Calculations on V_O–S complex near the a-HfO$_2$/a-InGaZn$_4$O$_7$ interface (0.2 Å into the amorphous HfO2 from interface 1) with HSE (remark: one site in one model; one charge is only metastable; the passivant doesn't stay bonded at the defect; the defect moves or rebonds away from this site; includes a wider rearrangement of the stack; an unsure charge correction; its depth differs with its charge; this method missed its lab check) yield a defect level (+6/+5) above E$_V$ of a-InGaZn$_4$O$_7$ of 2.80 eV. With HISS, we obtain for near-interface N_O in an a-Al$_2$O$_3$/a-InGaZn$_4$O$_7$ stack (0.8 Å into the amorphous Al2O3 from interface 1, at a site bonded to 2 Al + 1 Zn) (remark: one site in one model; the same calculation in HSE06 missed its lab check) a defect level (0/-1) above E$_V$ of a-InGaZn$_4$O$_7$ of 2.91 eV.